[r²SCAN+U] Rb₃CdFe₂F₉ (C2, monoclinic): magnetic moment per atom = 0.00 μB per atom
[r²SCAN] Ti₃Rh₂Ir (P4/mmm, tetragonal): density of states at the Fermi energy = 0.72 per eV per atom
[r²SCAN] Mg₃IrIn₃Ge₂ (P-62m, hexagonal): bare conduction-electron plasma energy E_p = 4.87 eV, lowest principal unscreened plasma frequency = 4.19 eV, energy of the lowest plasmon mode = 13.93 eV, solar absorptivity of the opaque material = 43 %, visible light transmittance of a 10 nm film = 16 %, hyperbolic spectral bandwidth Δ(ħω) = 0.00 eV
[r²SCAN] Nb₂Cr₃Si (R-3m, rhombohedral): reflectance at 450 nm = 57 %, reflectance at 550 nm = 59 %, reflectance at 633 nm = 60 %, reflectance at 650 nm = 61 %